First-principles data

At the PBEsol level, Ba3Zn2SnPb3 (space group Cm) shows a density ρ of 7.486 g/cm3, an average nearest-neighbor distance of 2.963 Å, a lattice parameter along the a axis of 12.40 Å, a lattice parameter b of 4.883 Å, a cell parameter along the c axis of 9.497 Å and an interaxial angle β in the conventional cell of 98.22 degrees.
At the PBEsol level, AlGaPAs (space group I-4m2) shows a density ρ of 4.841 g/cm3, an average nearest-neighbor distance of 2.567 Å, a lattice parameter along the a axis of 5.173 Å, a cell parameter along the c axis of 10.39 Å, a mean nearest-neighbour (NN) distance of aluminum for a coordination number of 6 of 2.578 Å and a mean nearest-neighbour (NN) distance of gallium for a coordination number of 6 of 2.603 Å.
According to PBEsol, Ru3Co2MnCa3P6 (space group #22) has a density ρ of 5.850 g/cm3, an average nearest-neighbor distance of 2.409 Å, a lattice parameter along the a axis of 5.521 Å, a lattice parameter b of 9.711 Å, a cell parameter along the c axis of 16.56 Å and a mean nearest-neighbour (NN) distance of manganese for a coordination number of 4 of 2.235 Å.
According to r2SCAN, InAl4GaP3Sb3 (space group #6) has a density ρ of 4.089 g/cm3, an average nearest-neighbor distance of 2.474 Å, a lattice parameter along the a axis of 5.847 Å, a lattice parameter b of 4.160 Å, a cell parameter along the c axis of 12.53 Å and an interaxial angle β in the conventional cell of 90.18 degrees.
According to rVV10, SnGe7Te4 (space group #8) has a density ρ of 5.211 g/cm3, an average nearest-neighbor distance of 2.604 Å, a lattice parameter along the a axis of 8.617 Å, a lattice parameter b of 8.341 Å, a cell parameter along the c axis of 10.32 Å and an interaxial angle β in the conventional cell of 102.2 degrees.
At the r2SCAN level, Fe4Mo3NbTi4 (space group #10) shows a density ρ of 7.545 g/cm3, an average nearest-neighbor distance of 2.547 Å, a lattice parameter along the a axis of 5.138 Å, a lattice parameter b of 5.143 Å, a cell parameter along the c axis of 6.627 Å and an interaxial angle β in the conventional cell of 90.06 degrees.
According to r2SCAN, GaIn2La6Ge (space group #22) has a density ρ of 6.630 g/cm3, an average nearest-neighbor distance of 3.130 Å, a lattice parameter along the a axis of 7.343 Å, a lattice parameter b of 9.709 Å, a cell parameter along the c axis of 16.94 Å and a mean nearest-neighbour (NN) distance of gallium for a coordination number of 8 of 3.198 Å.
At the r2SCAN level, Nb2TaTi3GeSi2 (space group #38) shows a density ρ of 7.375 g/cm3, an average nearest-neighbor distance of 2.589 Å, a lattice parameter along the a axis of 3.553 Å, a lattice parameter b of 11.83 Å, a cell parameter along the c axis of 6.849 Å and a mean nearest-neighbour (NN) distance of niobium for a coordination number of 11 of 2.879 Å.
At the r2SCAN level, Rh5Pd3Mo (space group #44) shows a density ρ of 12.08 g/cm3, an average nearest-neighbor distance of 2.669 Å, a lattice parameter along the a axis of 3.826 Å, a lattice parameter b of 8.187 Å, a cell parameter along the c axis of 8.163 Å and a mean nearest-neighbour (NN) distance of palladium for a coordination number of 12 of 2.724 Å.
According to r2SCAN, Ni4W3NbGe4 (space group #6) has a density ρ of 11.92 g/cm3, an average nearest-neighbor distance of 2.425 Å, a lattice parameter along the a axis of 6.247 Å, a lattice parameter b of 3.628 Å, a cell parameter along the c axis of 7.194 Å and an interaxial angle β in the conventional cell of 90.93 degrees.
At the r2SCAN level, Zn12Mn (space group #204) shows a density ρ of 7.184 g/cm3, an average nearest-neighbor distance of 2.643 Å, a lattice parameter along the a axis of 7.294 Å and a mean nearest-neighbour (NN) distance of zinc for a coordination number of 11 of 2.725 Å.
According to HSE06, Ga4ZnMgSe6Te2 (space group #5) has a density ρ of 4.903 g/cm3, an average nearest-neighbor distance of 2.470 Å, a lattice parameter along the a axis of 8.089 Å, a lattice parameter b of 11.17 Å, a cell parameter along the c axis of 8.231 Å and an interaxial angle β in the conventional cell of 91.00 degrees.
According to r2SCAN, AlZrHf5As2 (space group #38) has a density ρ of 10.91 g/cm3, an average nearest-neighbor distance of 2.771 Å, a lattice parameter along the a axis of 3.848 Å, a lattice parameter b of 12.62 Å, a cell parameter along the c axis of 7.274 Å and a mean nearest-neighbour (NN) distance of zirconium for a coordination number of 11 of 3.023 Å.
At the r2SCAN level, Fe2As2SbP (space group C2/m) shows a density ρ of 7.380 g/cm3, an average nearest-neighbor distance of 2.348 Å, a lattice parameter along the a axis of 10.63 Å, a lattice parameter b of 5.814 Å, a cell parameter along the c axis of 8.019 Å and an interaxial angle β in the conventional cell of 131.2 degrees.
According to PBEsol, NbTaSc2O8 (space group #71) has a density ρ of 5.765 g/cm3, an average nearest-neighbor distance of 1.992 Å, a lattice parameter along the a axis of 6.223 Å, a lattice parameter b of 6.653 Å, a cell parameter along the c axis of 6.843 Å and a mean nearest-neighbour (NN) distance of tantalum for a coordination number of 6 of 1.994 Å.
At the HSE06+D3 level, AuAsSe (space group Pca21) shows a density ρ of 8.356 g/cm3, an average nearest-neighbor distance of 2.423 Å, a lattice parameter along the a axis of 5.906 Å, a lattice parameter b of 5.816 Å and a mean nearest-neighbour (NN) distance of selenium for a coordination number of 3 of 2.485 Å.